{"formula": "ordered Cd0.875Zn0.125Te", "sg": "F-43m", "xc": "r2SCAN+rVV10", "formation energy [eV/atom]": -0.51}